Computed values

| Formula | System | Method | Remark | Energy of reaction for ligand uptake [eV] |
|---|---|---|---|---|
| fluorinated α-Al2O3(0001), with 10.2 F per nm² | reaction AlCl* + F* + HCl(g) → AlCl2* + HF(g) at a top Al atom (originally bonded to 3 F and 3 O), in a rebuilt form of the surface, 1.37 nm² cell | ωB97M-V//r2SCAN+rVV10 | not checked against measurements; a state may be metastable; the starting site has a lower form; the surface has many rebuilt forms, and lower ones may exist | 0.41 |
| a-HfO2 with an areal fluorine density of 6.7×10¹⁴ cm⁻² | reaction Hf* + F* + CH4(g) → Hf(CH3)* + HF(g) at a top Hf atom (originally bonded to 5 F and 1 O), lateral cell area of 1.19 nm² | HSE06-D3(BJ)//r2SCAN+rVV10 | not checked against measurements; one patch of a glass that a learned potential made; the surface is metastable, as it has a lower form | 2.20 |
| (100) HfF4 | reaction Hf(NMe2)2* + F* + Ga(NMe2)3(g) → Hf(NMe2)3* + GaF(NMe2)2(g) at a top Hf atom (originally bonded to 6 F), lateral cell area of 1.52 nm² | RPBE//r2SCAN+rVV10 | not checked against measurements; a state may be metastable | 1.92 |
| β-ZrF4(100) | reaction Zr* + F* + Zn(C2H5)2(g) → Zr(C2H5)* + ZnF(C2H5)(g) at a top Zr atom (originally bonded to 6 F), 1.54 nm² cell | r2SCAN+rVV10 | not checked against measurements | 0.80 |
| glassy HfF4 | reaction Hf* + F* + SiH4(g) → HfH* + SiH3F(g) at a top Hf atom (originally bonded to 6 F), lateral cell area of 1.39 nm² | r2SCAN+rVV10 | not checked against measurements; one site of one small amorphous model | 1.21 |
| (0001) LaF3 | reaction La(acac)2* + F* + Sn(acac)2(g) → La(acac)3* + SnF(acac)(g) at a top La atom (originally bonded to 9 F), lateral cell area of 1.33 nm² | RPBE//r2SCAN+rVV10 | not checked against measurements; a state may be metastable | 1.47 |
| amorphous AlF3 | reaction Al* + F* + Sn(acac)2(g) → Al(acac)* + SnF(acac)(g) at a top Al atom (originally bonded to 5 F), 1.39 nm² cell | rev-vdW-DF2//r2SCAN+rVV10 | not checked against measurements; one site of one small amorphous model | -0.64 |
| amorphous AlOF | reaction Al* + F* + Al(CH3)3(g) → Al(CH3)* + AlF(CH3)2(g) at a top Al atom (originally bonded to 4 F and 2 O), in a rebuilt form of the surface, 1.39 nm² cell | RPBE//r2SCAN+rVV10 | not checked against measurements; one site of one small amorphous model | 0.23 |
| (10-14) NiCl2 | reaction Ni(NH3)* + NH3(g) → Ni(NH3)2* at a top Ni atom (originally bonded to 5 Cl), lateral cell area of 1.44 nm² | rev-vdW-DF2//r2SCAN+rVV10 | not checked against measurements | -0.66 |
| fluorinated β-Ga2O3(010), with 11.6 F per nm² | reaction GaH* + F* + H2(g) → GaH2* + HF(g) at a top Ga atom (originally bonded to 3 F and 2 O), 1.37 nm² cell | HSE06-D3(BJ)//r2SCAN+rVV10 | not checked against measurements; a state may be metastable; the surface is metastable, as it has a lower form | 1.34 |
| (110) ZnF2 | reaction Zn* + F* + Sn(acac)2(g) → Zn(acac)* + SnF(acac)(g) at a top Zn atom (originally bonded to 5 F), lateral cell area of 1.65 nm² | rev-vdW-DF2//r2SCAN+rVV10 | not checked against measurements | -0.51 |
| fluorinated In2O3(111) surface of the bixbyite phase at a F coverage of 3.4 nm⁻² | reaction In* + F* + SiCl4(g) → InCl* + SiFCl3(g) at a top In atom (originally bonded to 3 O and 3 F), lateral cell area of 1.78 nm² | RPBE//r2SCAN+rVV10 | not checked against measurements | -0.64 |
| α-cristobalite SiO2(101) with an F coverage of 4.9 nm⁻² | reaction Si* + F* + NH3(g) → Si(NH2)* + HF(g) at a top Si atom (originally bonded to 3 O and 1 F), lateral cell area of 1.63 nm² | ωB97M-V//r2SCAN+rVV10 | not checked against measurements | 0.71 |
| LiF(100) | reaction Li* + F* + HCOOH(g) → Li(HCOO)* + HF(g) at a top Li atom (originally bonded to 5 F), 1.18 nm² cell | RPBE//r2SCAN+rVV10 | not checked against measurements | 0.85 |
| surface-fluorinated monoclinic ZrO2(-111) (F coverage: 18.0 atoms/nm²) | reaction Zr* + F* + H2(g) → ZrH* + HF(g) at a top Zr atom (originally bonded to already come out onto the surface, 6.4 Å from its site, and has 6 F), rebuilt surface geometry, in-plane cell area 1.33 nm² | HSE06-D3(BJ)//r2SCAN+rVV10 | not checked against measurements; includes a rearrangement of the surface; the surface has many rebuilt forms, and lower ones may exist; the surface is metastable, as it has a lower form | 2.05 |
| surface-fluorinated monoclinic ZrO2(-111) (F coverage: 18.0 atoms/nm²) | reaction Zr(acac)* + F* + Sn(acac)2(g) → Zr(acac)2* + SnF(acac)(g) at a top Zr atom (originally bonded to already come out onto the surface, 6.4 Å from its site, and has 6 F), rebuilt surface geometry, in-plane cell area 1.33 nm² | r2SCAN+rVV10 | not checked against measurements; crowded by its periodic images; includes a rearrangement of the surface; the surface has many rebuilt forms, and lower ones may exist; the surface is metastable, as it has a lower form | -0.93 |
| bare CaO(100) | reaction Ca* + Hacac(g) → Ca(acac)* + H* (on O) at a top Ca atom (originally bonded to 5 O), 1.37 nm² cell | rev-vdW-DF2//r2SCAN+rVV10 | not checked against measurements | -1.92 |
| fluorinated Y2O3(111) surface of the bixbyite phase at a F coverage of 3.1 nm⁻² | reaction Y(CH3)2* + F* + Al(CH3)3(g) → Y(CH3)3* + AlF(CH3)2(g) at a top Y atom (originally bonded to 3 O and 3 F), lateral cell area of 1.94 nm² | HSE06-D3(BJ)//r2SCAN+rVV10 | not checked against measurements; a state may be metastable | 0.91 |
| GaF3(01-12) with one added GaF3 unit | reaction Ga(acac)* + F* + Sn(acac)2(g) → Ga(acac)2* + SnF(acac)(g) at the added Ga atom (originally bonded to 6 F), 2.01 nm² cell | rev-vdW-DF2//r2SCAN+rVV10 | not checked against measurements; a state may be metastable | -1.10 |
| fluorinated anatase TiO2(101) at 10.3 F/nm² | reaction TiCl* + F* + HCl(g) → TiCl2* + HF(g) at a top Ti atom (originally bonded to 4 O and 2 F), lateral cell area of 1.16 nm² | RPBE//r2SCAN+rVV10 | not checked against measurements; a state may be metastable | 0.57 |
| clean rutile SnO2(110) surface | reaction Sn* + Htfac(g) → Sn(tfac)* + H* (on O) (tfac = trifluoroacetylacetonate) at a top Sn atom (originally bonded to 5 O), lateral cell area of 1.29 nm² | rev-vdW-DF2//r2SCAN+rVV10 | not checked against measurements; sensitive to the slab's thickness | -2.48 |
| (001) CuCl2 | reaction Cu(dmae)* + Cl* + Hdmae(g) → Cu(dmae)2* + HCl(g) (dmae = 2-dimethylaminoethoxide) at a top Cu atom (originally bonded to 4 Cl), lateral cell area of 1.67 nm² | r2SCAN+rVV10 | not checked against measurements; a ligand is more a radical than an anion; a lower magnetic state may exist; a state may be metastable; its electronic state is in doubt | 0.71 |
| fluorinated ZnO(10-10) in the wurtzite structure, 11.9×10¹⁴ F/cm² | reaction Zn* + F* + Hhfac(g) → Zn(hfac)* + HF(g) at a top Zn atom (originally bonded to 4 F and 1 O), lateral cell area of 1.34 nm² | rev-vdW-DF2//r2SCAN+rVV10 | not checked against measurements; the surface is metastable, as it has a lower form | 0.00 |
| (001) SnF4 | reaction Sn* + F* + Al(CH3)3(g) → Sn(CH3)* + AlF(CH3)2(g) at a top Sn atom (originally bonded to 6 F), lateral cell area of 1.65 nm² | RPBE//r2SCAN+rVV10 | not checked against measurements | -1.84 |